r²SCAN gives niobium at the (10-11)[1-210] symmetric tilt grain boundary in hcp ruthenium (area per solute atom of 0.66 nm²) (remark: not checked against measurements) a ΔE_seg,FS from substitutional bulk Ru, minimum-energy site on either fracture surface, negative if bound of -0.45 eV.